Calculated properties

When SrLaSn2SiP3S12 (P1) is calculated with at 0 K, r2SCAN, the largest clamped electro-optic coefficient is 19.17 pm/V, the clamped (n³r)_max is 313.9 pm/V and the highest ratio of constant-strain n³r to relative permittivity along the field is 11.25 pm/V. We ran DFT-HSE06 on K8 Pr6 S12 Se3 (P2) (remark: 4f levels left out) and found that its calculated band gap E_g is 1.64 eV. We ran DFT-r2SCAN on C1 Nb3 Zr3 (Fd-3m) and found that its magnetization M is 0.00 μB/atom. We ran DFT-r2SCAN on wurtzite-derived cadmium germanium nitride and found that its ρ is 6.74 g/cc and its atomization energy per atom is 3.74 eV per atom. When B6 Mg4 O13 (I-43m) is calculated with DFT-r2SCAN, the α_V/3 at 300 K (r2SCAN, full QHA) is 3.1 ppm/°C, the percentage of the positive CTE contribution offset by negative-Grüneisen modes at 300 K (r2SCAN) is 12 % and the thermoelastic relaxation strength at 300 K (r2SCAN) is 1.87 parts per thousand. We ran DFT-r2SCAN on O5 Pb1 Sr4 (I4) and found that its formation enthalpy is -2.62 eV per atom. We ran r2SCAN+rVV10 on Br1 F3 O4 Sb4 (Pc) and found that its magnetization M is 0.00 μB/atom. We ran HSE06+D3 on Ag2 Hg1 S1 Se3 Si1 (Cm) and found that its calculated lowest direct bandgap is 1.33 eV, its ρ is 6.23 g/cc and its energy relative to the most stable decomposition products is 40 meV/atom. We ran DFT-r2SCAN on Li2 Ni1 O4 Sn1 (P2/m) and found that its formation enthalpy is -1.82 eV per atom. We ran DFT-r2SCAN on Al3 C3 La1 (P63/mmc) and found that its formation enthalpy is -0.26 eV per atom. When Li2Sn2S3 (C2/m) is calculated with r2SCAN+rVV10, the rigidity modulus is 21 GPa and the modulus of elasticity is 51 GPa. We ran DFT-r2SCAN on O8 Pd3 Sn1 (C2/m) and found that its V/N is 16.5 A^3/atom. We ran DFT-HSE06 on K3 O3 Tm1 (C2/m) and found that its ρ is 3.71 g/cc and its energy relative to the most stable decomposition products is 73 meV/atom. When Ag1 Al1 Ga1 Na1 O4 (P2/m) is calculated with r2SCAN+rVV10 (remark: or more), the hole effective mass in the heaviest direction is 50 m₀. We ran DFT-HSE06 on LuVIr2SbAs (P-4m2) and found that its calculated band gap E_g is 0.88 eV. We ran AMSET without the carriers' screening of phonons (r2SCAN's bands fitted to HSE06's, with spin-orbit coupling) on In4 S3 (C2/m) (temperature: 600, bands: hse06, carriers: holes, doping: 19) and found that its hole mobility at 600 K (AMSET) is 7 cm2/V·s, its AMSET hole mobility along the second-best axis at 600 K is 5 cm2/V·s, its relative contribution of polar optical phonons to hole scattering in the pure crystal at 600 K is 94 %, its inverse hole lifetime due to polar phonons in the impurity-free crystal at 600 K is 346.4 per ps, its hole mobility at p = 10¹⁹ cm⁻³ and 600 K (AMSET) is 7 cm2/V·s and its σ (p = 10¹⁹ cm⁻³, 600 K, AMSET) is 11 S/cm. When Co1 H3 Lu1 (Cmcm) is calculated with DFT-HSE06, the calculated band gap E_g is 0.53 eV. When B1 Co1 O3 (R-3c) is calculated with r2SCAN+U+rVV10, the magnetization M is 0.00 μB/atom. We ran DFT-r2SCAN on Si1 V5 Zr3 (C2/m) (remark: the magnetic order is undecided) and found that its magnetization M is 0.12 μB/atom. We ran DFT-r2SCAN on B2 Mo4 Ta5 (Cmmm) and found that its rigidity modulus is 111 GPa and its modulus of elasticity is 291 GPa. When Ag3 Na1 O6 Si2 (Pca21) is calculated with r2SCAN+rVV10, the formation enthalpy is -1.82 eV per atom. We ran r2SCAN+rVV10 on the (001) face of K1 Mg1 Sb1 (P4/nmm) and found that its valence band maximum below the vacuum level is 2.40 eV. We ran DFT-r2SCAN on Ca4 Nd1 O5 (C2/m) and found that its optical transmission window width above the lowest-energy plasmon is 3.12 eV, its hyperbolic bandwidth is 0.48 eV, its CIELAB chroma is 51, its color coordinate L* is 44, its a* (redness/greenness) is 38 and its CIE b* is 34. We ran r2SCAN+U on Ni1 O5 Te2 (C2/c) and found that its formation enthalpy is -1.15 eV per atom.